Computed values

Holes in the valence band of NbInSrBaO₆ (F4̄3m) was studied in r²SCAN with spin–orbit coupling, where its thermopower at 300 K for a doping level of 1e+18 cm⁻³ equals 740 μV K⁻¹, its thermopower at 300 K for a doping level of 1e+19 cm⁻³ equals 542 μV K⁻¹, its thermopower at 300 K for a doping level of 1e+20 cm⁻³ equals 346 μV K⁻¹ and its thermopower at 300 K for a doping level of 1e+21 cm⁻³ equals 162 μV K⁻¹. BaYCuSe3 (Cmcm) was studied in r²SCAN+rVV10, where its formation enthalpy equals -1.9 eV per atom.